DFT results

Within r²SCAN, TaDyN2 (Pnma) is found to have an atomic volume of 12 Å³/atom.